bixbyite In2O3 (Ia-3), Mo on In's site, C2-symmetric In site, charge +2, 1 unpaired electron, no free-carrier scattering, 1e20 defects/cm³ by r²SCAN + T-matrix and Boltzmann transport (remark: this method missed its lab check on dopants that give free carriers; the defect's scattering is probably a little low; leaves out scattering by the defect's spin or reorientation) → mean phonon-defect scattering rate from the force-constant change alone (0.5 THz) 0.025 ns⁻¹, mean phonon-defect scattering rate from the force-constant change alone (1 THz) 0.38 ns⁻¹, mean phonon-defect scattering rate from the force-constant change alone (1.5 THz) 1.9 ns⁻¹, mean phonon-defect scattering rate from the force-constant change alone (2 THz) 7.1 ns⁻¹, mean phonon-defect scattering rate from the force-constant change alone (3 THz) 57 ns⁻¹, mean phonon-defect scattering rate from the force-constant change alone (4 THz) 68 ns⁻¹
3C-SiC, substitutional rhenium on the silicon site, charge +1, 2 unpaired electrons, no free-carrier scattering, 1e20 defects/cm³ by PBEsol (partly with r²SCAN force constants) + T-matrix and Boltzmann transport (remark: the same calculation in r2SCAN missed its lab check on dopants that give free carriers; the defect's scattering is probably a little low; leaves out scattering by the defect's spin or reorientation) → mean phonon-defect scattering rate from the force-constant change alone (2 THz) 0.094 ns⁻¹, mean phonon-defect scattering rate from the force-constant change alone (3 THz) 0.52 ns⁻¹, mean phonon-defect scattering rate from the force-constant change alone (4 THz) 1.8 ns⁻¹, mean phonon-defect scattering rate from the force-constant change alone (6 THz) 15 ns⁻¹, mean phonon-defect scattering rate from the force-constant change alone (8 THz) 100 ns⁻¹, mean phonon-defect scattering rate from the force-constant change alone (12 THz) 49 ns⁻¹
cubic BAs, substitutional yttrium on the boron site, charge +2, Y relaxed off the site, no free-carrier scattering, 1e20 defects/cm³ by HSE06 (partly with r²SCAN force constants) + T-matrix and Boltzmann transport (remark: the same calculation in r2SCAN missed its lab check on dopants that give free carriers; rough, as its electronic state depends on the k-points; the force constants are rough) → mean phonon-defect scattering rate from the force-constant change alone (1.5 THz) 3.7 ns⁻¹, mean phonon-defect scattering rate from the force-constant change alone (2 THz) 60 ns⁻¹, mean phonon-defect scattering rate from the force-constant change alone (3 THz) 51 ns⁻¹, mean phonon-defect scattering rate from the force-constant change alone (4 THz) 140 ns⁻¹, mean phonon-defect scattering rate from the force-constant change alone (6 THz) 99 ns⁻¹, mean phonon-defect scattering rate from the force-constant change alone (8 THz) 100 ns⁻¹
tetragonal GeO2, hydrogen interstitial, charge +1, no free-carrier scattering, 1e20 defects/cm³ by HSE06 (partly with r²SCAN force constants) + T-matrix and Boltzmann transport (remark: the same calculation in r2SCAN missed its lab check on dopants that give free carriers; the defect's scattering is probably a little low) → mean phonon-defect scattering rate from the force-constant change alone (1.5 THz) 0.11 ns⁻¹, mean phonon-defect scattering rate from the force-constant change alone (2 THz) 0.33 ns⁻¹, mean phonon-defect scattering rate from the force-constant change alone (3 THz) 1.9 ns⁻¹, mean phonon-defect scattering rate from the force-constant change alone (4 THz) 8.4 ns⁻¹, mean phonon-defect scattering rate from the force-constant change alone (6 THz) 28 ns⁻¹, mean phonon-defect scattering rate from the force-constant change alone (8 THz) 30 ns⁻¹